Simulation summary

* BaNiSi (space group Cmce): DFT (r2SCAN) absorptive part of the interband relative permittivity at 0.5 eV 30, absorptive part of the interband relative permittivity at 0.75 eV 11, absorptive part of the interband relative permittivity at 1 eV 19, absorptive part of the interband relative permittivity at 1.25 eV 24, absorptive part of the interband relative permittivity at 1.5 eV 16, absorptive part of the interband relative permittivity at 2 eV 11